First-principles data

Au2Pd5La5 in C2/m was studied in r2SCAN, where its number of 5d electrons per gold atom in filled states equals 9.6 and its centre of gravity of the occupied Au 5d states with respect to the Fermi energy equals -5.13 eV.

Bi3Ra4LiO12 in Im-3m was studied in r2SCAN, where its splitting of the top two valence bands equals 0.00 eV.

Within r2SCAN, GaCr5 in Cmmm is found to have a partial DOS of Cr 3d states at EF per eV and Cr atom of 0.039, a partial DOS of Ga 4s states at EF per eV and Ga atom of 0.007 and a partial DOS of Ga 4p states at EF per eV and Ga atom of 0.007.

Within r²SCAN+U shifted to the HSE06 gap, FeSe4O10 in Pnc2 is found to have a na(589 nm) of 1.02, an index of refraction for b-polarized light (589 nm) of 1.81 and a RI at 589 nm (along c) of 1.90.

Within r²SCAN+U, cobalt carbonate (CoCO3) in Cmcm is found to have a b-axis electron effective mass of 9.0 mₑ, an effective electron mass in the a direction of 19 mₑ and an electron effective mass along c of 34 mₑ.

RuCoBa2O6 in C2/m was studied in r²SCAN+U, where its b-axis hole effective mass equals 2.5 mₑ and its m*h,∥c equals 12 mₑ.

TcRb2I5Br in I4mm was studied in r²SCAN+rVV10, where its mean atomic volume equals 38 Å³ per atom.

Within HSE06, Pu2Li3Br8 in P-1 is found to have a calculated minimum direct energy gap of 0.37 eV.

Within r2SCAN, MgPdCuGe in F-43m is found to have a number of 4d electrons per palladium atom in filled states of 9.5, a centre of gravity of the occupied Pd 4d states with respect to the Fermi energy of -3.62 eV, a number of 3d electrons per copper atom in filled states of 9.8, a centre of gravity of the occupied Cu 3d states with respect to the Fermi energy of -3.43 eV, a number of 4s electrons per germanium atom in filled states of 1.6 and a centre of gravity of the occupied Ge 4s states with respect to the Fermi energy of -9.09 eV.

Within r2SCAN, Sn10Rh4Pr5 in P4/mbm is found to have an average Pr Bader charge of 1.48 e, an average Rh Bader charge of -1.10 e and an average Sn Bader charge of -0.30 e.

Rh6Zn5Al in Cmmm was studied in r2SCAN, where its CIELAB lightness L* equals 74, its a* coordinate in CIELAB color space equals -1, its b* coordinate in CIELAB colour space equals -3 and its C* equals 3.

Within r²SCAN+rVV10, GaGeSbSe in P3m1 is found to have a Pugh's ratio B/G of 1.58, a longitudinal wave velocity of 3.21 km/s, a shear wave velocity of 1.88 km/s, a mean sound velocity vm of 2.08 km/s, a T_Debye of 206 K and a κ_min of 0.43 W m-1 K-1.

Ba4P2O in I4/mmm was studied in r²SCAN+rVV10, where its mean atomic volume equals 31 Å³ per atom.

AlAu6Ag3 in P2_1/m was studied in r2SCAN, where its formation energy equals -0.1 eV atom⁻¹.

MgCdIn2Cl6 in P4mm was studied in HSE06, where its calculated minimum direct energy gap equals 3.71 eV and its calculated Eg^SOC equals 3.43 eV.

SnMnS2 in R-3m was studied in r2SCAN, where its ε2 at 0.5 eV excluding the intraband (Drude) term equals 44, its ε2 at 0.75 eV excluding the intraband (Drude) term equals 21, its ε2 at 1 eV excluding the intraband (Drude) term equals 16, its ε2 at 1.25 eV excluding the intraband (Drude) term equals 13, its ε2 at 1.5 eV excluding the intraband (Drude) term equals 13 and its ε2 at 2 eV excluding the intraband (Drude) term equals 12.

Fe2HfThH6 in R-3m was studied in r2SCAN, where its electron density-of-states effective mass equals 8.8 mₑ, its NC (300 K) equals 6.6e+20 per cm³, its gap to the next-higher conduction band equals 0.28 eV, its mh* equals 1.7 mₑ, its density of states effective mass of holes equals 4.3 mₑ and its valence band effective density of states Nv at 300 K equals 2.3e+20 per cm³.

LaBSe3 in Pna2_1 was studied in r²SCAN + spin-orbit coupling, where its valence-band spin-splitting energy equals 0.00 meV, its linear spin-splitting coefficient for holes equals 0.05 eV Å and its magnitude of the conduction-band spin splitting equals 29 meV.

Within r2SCAN, InZn2Pd5Ca2 in P4/mbm is found to have an ε2 at 3 eV excluding the intraband (Drude) term of 7.7 and an ε2 at 5 eV excluding the intraband (Drude) term of 5.3.

Within r2SCAN, Ce2AgP2N in C2/m is found to have a ρλ product along the least favorable axis of 230 ×10⁻¹⁶ Ω m² and a transport spin polarization of 26 %.

Within r²SCAN+rVV10, VSe3 in P2_1/m is found to have a distance to the convex hull of 50 meV/atom, an E_coh per atom of 3.86 eV atom⁻¹ and a calculated density of 5.64 g/cc.

BaBOF3 in P2_1/c was studied in r2SCAN, where its stiffness coefficient c11 equals 71.6 GPa, its stiffness coefficient c12 equals 28.5 GPa, its stiffness coefficient c13 equals 36.4 GPa, its stiffness coefficient c22 equals 59.1 GPa, its stiffness coefficient c23 equals 59.4 GPa and its stiffness coefficient c33 equals 177 GPa.

GaZr3 in I4/mmm was studied in r2SCAN, where its ε2 at 0.5 eV excluding the intraband (Drude) term equals 79, its ε2 at 0.75 eV excluding the intraband (Drude) term equals 60, its ε2 at 1 eV excluding the intraband (Drude) term equals 46, its ε2 at 1.25 eV excluding the intraband (Drude) term equals 34, its ε2 at 1.5 eV excluding the intraband (Drude) term equals 27 and its ε2 at 2 eV excluding the intraband (Drude) term equals 22.

NiLiAsO4 in Imma was studied in HSE06, where its calculated minimum direct energy gap equals 4.62 eV.